Sb-doped Zn2SnO4 (P4122), 6.25% Sb_Zn, 1.5×10²¹ cm⁻³, periodic array of neutral dopants, site beside 4 O, at the undoped r2SCAN lattice, a competing form, moved to the site beside 6 O, site symmetry 2 by r²SCAN (remark: not checked against measurements) => relative energy versus the ground-state form with site point symmetry 2 0.40 eV, ⟨dNN⟩ around Sb 2.271 Å, shortest distance from Sb to an atom in its first coordination shell 2.113 Å, d_max(Sb–NN) 2.438 Å, magnitude of the Sb off-centring from the lattice site 0.06 Å